DFT results

cubic PbS (Fm-3m, no. 225), (111) cleavage, cleaved between atomic layers 1.73 Å apart, one surface Pb-terminated and the other S-terminated by PBEsol on rescaled r2SCAN geometries (remark: not checked against measurements; may be of another magnetic state; may depend on the slab's thickness) → relaxed W_sep (1×1 cell, total for the two surfaces) 2.11 J m-2, unrelaxed work of separation (both surfaces combined) 2.86 J m-2
Y (P63/mmc), cleavage on the (0001) plane, cut between atomic planes 2.85 Å apart by r2SCAN+rVV10 on r2SCAN geometries (remark: not checked against measurements) → relaxed W_sep (1×1 cell, total for the two surfaces) 2.44 J m-2, unrelaxed work of separation (both surfaces combined) 2.45 J m-2, σ_max of the rigid traction–separation curve (estimated at the r²SCAN peak position) 8.76 GPa
rhombohedral Al2O3 (R-3c, no. 167), (01-11) cleavage, corundum-type structure, a corrugated cut whose sides interlock by 0.44 Å, with O outermost on both sides by r²SCAN (remark: not checked against measurements; may depend on the slab's thickness) → relaxed W_sep (1×1 cell, total for the two surfaces) 4.61 J m-2
hexagonal MoC (P-6m2, no. 187), (10-10) cleavage, WC structure, interlayer spacing of 1.68 Å at the cleavage plane before separation, one face C-terminated and the other Mo-terminated by r²SCAN (remark: not checked against measurements) → relaxed W_sep (1×1 cell, total for the two surfaces) 6.72 J m-2, unrelaxed work of separation (both surfaces combined) 7.74 J m-2, maximum traction under rigid separation 58.1 GPa, opening displacement at peak traction 0.53 Å, unrelaxed cleavage energy per broken bond 1.98 eV
orthorhombic IrSi (Pnma, no. 62), (100) cleavage, structure type: MnP, cell edges: b < a < c, plane spacing at cut: 0.76 Å, termination: Si (both sides) by r2SCAN+rVV10 on r2SCAN geometries (remark: not checked against measurements) → relaxed W_sep (1×1 cell, total for the two surfaces) 6.15 J m-2, unrelaxed work of separation (both surfaces combined) 6.36 J m-2, σ_max of the rigid traction–separation curve (estimated at the r²SCAN peak position) 45.7 GPa
Pb (Fm-3m), cleavage on the (111) plane, cut between atomic planes 2.88 Å apart by r2SCAN+rVV10 on r2SCAN geometries (remark: not checked against measurements) → relaxed W_sep (1×1 cell, total for the two surfaces) 0.900 J m-2, unrelaxed work of separation (both surfaces combined) 0.975 J m-2, σ_max of the rigid traction–separation curve (estimated at the r²SCAN peak position) 4.83 GPa
cubic Rh (Fm-3m, no. 225), decohesion at a (111) layer of ruthenium atoms substituting for rhodium, 4.0 Ru atoms/nm² (1 per 4 primitive surface cells), charge-neutral supercell, cleaved between atomic layers 2.19 Å apart by RPBE on rescaled r2SCAN geometries (remark: not checked against measurements; may be of another magnetic state) → relaxed work of separation W_sep (both surfaces combined) 3.82 J m-2
hexagonal BN (P6_3/mmc, no. 194), (10-10) cleavage, layered hexagonal, atomic plane spacing d = 1.44 Å at the cleavage plane, both surfaces BN-terminated by r2SCAN+rVV10 (remark: not checked against measurements; the clean faces are a reconstruction, which may need heat to form; may depend on the slab's thickness; the slab may have begun to change phase, so it may depend on the thickness) → relaxed W_sep (1×1 cell, total for the two surfaces) 4.13 J m-2
cubic HfN (Fm-3m, no. 225), (111) cleavage, stepped cleavage surface, 3.20 Å × 5.54 Å surface cell by r2SCAN+rVV10 on r2SCAN geometries (remark: not checked against measurements; r2SCAN probably overstates the clean faces' magnetism) → work of cleavage into two relaxed surfaces with the energetically most favourable structure found at the r2SCAN level 5.74 J m-2
cubic Ir (Fm-3m, no. 225), decohesion at a (111) layer of nickel atoms substituting for iridium, 3.91 Ni atoms/nm² (1 per 4 primitive surface cells), charge-neutral supercell, cleaved between atomic layers 2.22 Å apart by r2SCAN+rVV10 on r2SCAN geometries (remark: not checked against measurements; r2SCAN probably overstates the clean faces' magnetism) → relaxed work of separation W_sep (both surfaces combined) 5.89 J m-2
hexagonal SiC (P6_3mc, no. 186), (10-14) cleavage, 4H polytype, cleaved between atomic layers 0.16 Å apart, giving one Si-terminated and one C-terminated surface by r²SCAN (remark: not checked against measurements; may depend on the slab's thickness) → relaxed W_sep (1×1 cell, total for the two surfaces) 6.73 J m-2, unrelaxed work of separation (both surfaces combined) 9.41 J m-2, unrelaxed cleavage energy per broken bond 3.31 eV
hexagonal Ru (P6_3/mmc, no. 194), decohesion at a (0001) layer of aluminum atoms substituting for ruthenium, 7.9 Al atoms/nm² (1 per 2 primitive surface cells), charge-neutral supercell, cleaved between atomic layers 2.13 Å apart by r²SCAN (remark: not checked against measurements; r2SCAN probably overstates the clean faces' magnetism) → relaxed work of separation W_sep (both surfaces combined) 4.72 J m-2
cubic Mo (Im-3m, no. 229), (210) cleavage, cleaved between atomic layers spaced 0.70 Å apart by RPBE on rescaled r2SCAN geometries (remark: not checked against measurements; may be of another magnetic state) → relaxed W_sep (1×1 cell, total for the two surfaces) 5.86 J m-2, unrelaxed work of separation (both surfaces combined) 6.34 J m-2, σ_max of the rigid traction–separation curve (estimated at the r²SCAN peak position) 36.2 GPa
tetragonal IrO2 (P4_2/mnm, no. 136), (110) cleavage, rutile structure, cleaved between atomic layers 0.74 Å apart, both surfaces O-terminated by r2SCAN+rVV10 on r2SCAN geometries (remark: not checked against measurements; may be of another magnetic state) → relaxed W_sep (1×1 cell, total for the two surfaces) 4.08 J m-2, unrelaxed work of separation (both surfaces combined) 4.23 J m-2, σ_max of the rigid traction–separation curve (estimated at the r²SCAN peak position) 36.6 GPa
cubic Cu (Fm-3m, no. 225), decohesion at a (111) layer of aluminum atoms substituting for copper, 6.03 Al atoms/nm² (1 per 3 primitive surface cells), charge-neutral supercell, cleaved between atomic layers 2.06 Å apart by RPBE on rescaled r2SCAN geometries (remark: not checked against measurements) → relaxed work of separation W_sep (both surfaces combined) 2.13 J m-2
cubic Fe (Im-3m, no. 229), decohesion at a (100) layer of tin atoms substituting for iron, 3.22 Sn atoms/nm² (1 per 4 primitive surface cells), charge-neutral supercell, cleaved between atomic layers 1.39 Å apart by RPBE on rescaled PBEsol geometries (remark: not checked against measurements) → relaxed work of separation W_sep (both surfaces combined) 3.32 J m-2
Si2N2O (Cmc21), cleavage on the (100) plane, sinoite structure, axes c < b < a, a cut that shares one atomic plane's atoms between the two sides, with O outermost on both sides by r2SCAN+rVV10 on r2SCAN geometries (remark: not checked against measurements; may depend on the slab's thickness; the clean faces are a reconstruction, which may need heat to form; the slab may have begun to change phase, so it may depend on the thickness) → relaxed W_sep (1×1 cell, total for the two surfaces) 4.79 J m-2
hexagonal Mg (P6_3/mmc, no. 194), (01-12) cleavage, cleaved between atomic layers spaced 0.63 Å apart by RPBE on rescaled r2SCAN geometries (remark: not checked against measurements) → relaxed W_sep (1×1 cell, total for the two surfaces) 1.293 J m-2, unrelaxed work of separation (both surfaces combined) 1.309 J m-2, σ_max of the rigid traction–separation curve (estimated at the r²SCAN peak position) 6.83 GPa
orthorhombic NiGe (Pnma, no. 62), (001) cleavage, MnP type, b < a < c, cleaved between planes spaced 1.00 Å apart, Ge-terminated on both sides, reconstructed 5.31 × 6.91 Å surface cell by RPBE on rescaled r2SCAN geometries (remark: not checked against measurements) → work of cleavage into two relaxed surfaces with the energetically most favourable structure found at the r2SCAN level 2.20 J m-2
cubic NiAl (Pm-3m, no. 221), (210) cleavage, cleaved between atomic layers 0.64 Å apart, one surface Ni-terminated and the other Al-terminated by r2SCAN+rVV10 on r2SCAN geometries (remark: not checked against measurements; r2SCAN probably overstates the clean faces' magnetism) → relaxed W_sep (1×1 cell, total for the two surfaces) 4.99 J m-2, unrelaxed work of separation (both surfaces combined) 5.22 J m-2, σ_max of the rigid traction–separation curve (estimated at the r²SCAN peak position) 28.9 GPa
orthorhombic PdSi (Pnma, no. 62), (101) cleavage, structure type: MnP, cell edges: b < a < c, plane spacing at cut: 0.85 Å, termination: Si (both sides) by r2SCAN+rVV10 on r2SCAN geometries (remark: not checked against measurements) → relaxed W_sep (1×1 cell, total for the two surfaces) 3.20 J m-2, unrelaxed work of separation (both surfaces combined) 3.78 J m-2, σ_max of the rigid traction–separation curve (estimated at the r²SCAN peak position) 26.0 GPa
BaTiO3 (P4mm), cleavage on the (110) plane, tetragonal perovskite structure, a cut that shares one atomic plane's atoms between the two sides, with O outermost on both sides, reconstructed in a cell of 6.96 × 6.96 Å at 107° by r²SCAN (remark: not checked against measurements; in r2SCAN the structure is unstable, or nearly so, even before it's strained; may depend on the slab's thickness) → work of cleavage into two relaxed surfaces with the energetically most favourable structure found at the r2SCAN level 2.28 J m-2
GaP (P63mc), cleavage on the (10-10) plane, wurtzite structure, cut between atomic planes 2.22 Å apart, with Ga and P outermost on both sides by r²SCAN (remark: not checked against measurements) → relaxed W_sep (1×1 cell, total for the two surfaces) 1.564 J m-2, unrelaxed work of separation (both surfaces combined) 2.54 J m-2, maximum traction under rigid separation 18.6 GPa, opening displacement at peak traction 0.55 Å, unrelaxed cleavage energy per broken bond 1.93 eV
cubic ZnTe (F-43m, no. 216), (100) cleavage, cleaved between atomic layers 1.53 Å apart, one surface Zn-terminated and the other Te-terminated by PBEsol on rescaled r2SCAN geometries (remark: not checked against measurements; the clean faces are a reconstruction, which may need heat to form; may depend on the slab's thickness) → relaxed W_sep (1×1 cell, total for the two surfaces) 2.20 J m-2
NiGa (Pm-3m), cleavage on the (110) plane, cut between atomic planes 2.03 Å apart, with Ni and Ga outermost on both sides by PBEsol on rescaled r2SCAN geometries (remark: not checked against measurements) → relaxed W_sep (1×1 cell, total for the two surfaces) 2.57 J m-2, unrelaxed work of separation (both surfaces combined) 2.85 J m-2, σ_max of the rigid traction–separation curve (estimated at the r²SCAN peak position) 20.7 GPa
cubic HfC (Fm-3m, no. 225), (110) cleavage, interlayer spacing 1.64 Å at the cut, mixed Hf/C termination on both faces by r²SCAN (remark: not checked against measurements) → relaxed W_sep (1×1 cell, total for the two surfaces) 7.76 J m-2, unrelaxed work of separation (both surfaces combined) 8.42 J m-2, maximum traction under rigid separation 50.6 GPa, opening displacement at peak traction 0.6 Å, unrelaxed cleavage energy per broken bond 2.00 eV